{"compound": "SiH3N(CH3)2 adsorbed on Si-terminated C54-TiSi2(111) precovered with 8.8 Br per nm²", "system": "1.36 nm² cell", "method": "rev-vdW-DF2", "remark": "the surface itself rearranges; an adsorbed state may be short-lived; it may split as it lands; the layer has a lower arrangement that the search missed; may include a further rebuilding of the surface; the layer is metastable", "d(C–N) in the adsorbate [angstrom]": 1.46, "d(N–Si) in the adsorbate [angstrom]": 1.74, "maximum Si-H bond length within the adsorbate [angstrom]": 1.50}